Computed values

## Ta₃C₂O in C2/m, monoclinic, (20-1) facet
DFT (r2SCAN) results
specific surface energy: 1.7 J/m^2

## Nb₈RhSi₂Sb₄ in I-42m, tetragonal
DFT (r2SCAN) results
cell volume per atom: 18 Å³/atom

## TaWC in P3m1
DFT (r2SCAN) results
shear elastic modulus: 173 GPa
elastic modulus: 434 GPa

## AsSeS in C2/m, monoclinic
hybrid DFT (HSE06) results
theoretical direct gap E_g^dir: 1.06 eV

## In₄Se₃S in P6₃mc, hexagonal
TASK results
theoretical smallest vertical gap minus fundamental gap at the TASK level: 0.00 eV

## orthorhombic TeF₆, (100) facet
r2SCAN+rVV10 results
specific surface energy: 0.1 J/m^2

## Hg₃SiS₂F₆ in P-3m1, trigonal
r2SCAN+rVV10 results
cell volume per atom: 17 Å³/atom

## Mn2CoGa in Imm2
DFT (r2SCAN) results
cell volume per atom: 13 Å³/atom